Simulation summary

formula & case & theory & remark & result \\
\hline
CH$_{2}$CCH$_{2}$(a) → CH$_{2}$CCH(a) + H(a) on the Co(0001) facet & - & harmonic transition-state theory on rev-vdW-DF2 & this method missed its lab check on barriers; the program warned about an electronic state; the saddle is mainly another motion than the bond's breaking & log10 of the forward rate coefficient in s⁻¹ at 200 °C 10.8; log10 of the forward rate coefficient in s⁻¹ at 300 °C 11.2; log10 of the forward rate coefficient in s⁻¹ at 400 °C 11.4 \\
reaction Al(Me-amd)I* → Al(Me-amd)* + I* on Al/Cu-terminated η2-CuAl(001) (axes b < c < a) & Me-amd: N,N'-dimethylacetamidinate & harmonic transition-state theory on r²SCAN+rVV10//rev-vdW-DF2 & the same calculation in rev-vdW-DF2 missed its lab check on barriers; the saddle has no imaginary mode on a rigid slab & log10 of the forward rate coefficient in s⁻¹ at 200 °C 4.2; log10 of the forward rate coefficient in s⁻¹ at 300 °C 5.6; log10 of the forward rate coefficient in s⁻¹ at 400 °C 6.7; log10 of the reverse rate constant in s⁻¹ at 300 °C, per site at unit coverages 12.2 \\